Compound; Space group; Method; Result
Ga3Pt4Ca2Si; P-4m2, No. 115; DFT (r2SCAN); "reflectance (450 nm) 58 %; reflectance (550 nm) 66 %; reflectance (633 nm) 67 %; reflectance (650 nm) 67 %"
AlPtNiMn; F-43m, No. 216; DFT (r2SCAN); "mean Bader basin volume (Mn) 10.2 Å³; mean Bader basin volume (Ni) 13.9 Å³; mean Bader basin volume (Pt) 23.9 Å³; mean Bader basin volume (Al) 5.8 Å³"
SnZn2GeN4; Pmn21, No. 31; DFT (r2SCAN); "energy above hull 11 meV/atom; cohesive energy 3.86 eV/atom; density 6.36 g/cm³; formation energy with spin-orbit coupling -0.199 eV/atom"
VCr2MnO8; Cmmm, No. 65; r2SCAN+U; "magnetisation 0.20 T; spin polarisation at Fermi level 100 %"
C8H18ClLiN2O4; Fdd2, No. 43; r2SCAN+rVV10; "shear modulus 6.5 GPa; Young's modulus 17.1 GPa; Poisson ratio 0.31; density 1.33 g/cm³; hydrostatic bulk modulus 13.7 GPa; universal anisotropy index 3.3"
Ba3Te2; R-3m, No. 166; r2SCAN+rVV10; "absorption of a small sphere in water (400 to 700 nm) 5.0 μm²/μm³; absorption of a small sphere in water (700 to 1350 nm) 6.8 μm²/μm³"
SnY2Te; R-3m, No. 166; r2SCAN+rVV10; formation energy -1.29 eV/atom
Pt4Mg5Y9; P4/mmm, No. 123; DFT (r2SCAN); "interband ε2 (3 eV) 9.6; interband ε2 (5 eV) 6.6"
MnBaRb2I6; R-3, No. 148; r2SCAN+U+rVV10; "mean Bader basin volume (Rb) 31.7 Å³; mean Bader basin volume (Ba) 29.3 Å³; mean Bader basin volume (Mn) 13.7 Å³; mean Bader basin volume (I) 55.9 Å³"
ZnCu2Ca3; P4/mmm, No. 123; DFT (r2SCAN); "permittivity at 633 nm (ε1) -6.3; permittivity at 633 nm (ε2) 7.3"
Ni9CuSb2; P4/mmm; DFT (r2SCAN); "states at the Fermi level per eV per atom of its element (Ni 3d) 0.40; states at the Fermi level per eV per atom of its element (Cu 3d) 0.24; states at the Fermi level per eV per atom of its element (Sb 5s) 0.040; states at the Fermi level per eV per atom of its element (Sb 5p) 0.13"
PtAgSbS3; P212121, No. 19; DFT (r2SCAN); "electron mass (along c) 0.68 m_e; electron mass (along b) 1.1 m_e; electron mass (along a) 1.4 m_e"